Q: What does rev-vdW-DF2 on r²SCAN+rVV10 geometries give for one C guest atom on suspended monolayer graphene with a V_2 vacancy in which the 4 rim carbons are replaced by N (remark: r2SCAN+rVV10 missed the one such barrier measured; changing places with one of the sheet's atoms may be far easier; partly strain, at r2SCAN+rVV10's lattice constant)?
A: The TS energy for crossing the sheet (free-atom reference) is -5.55 eV and the energy at the highest point of the path through the sheet, relative to an adatom on the pristine sheet is -4.21 eV.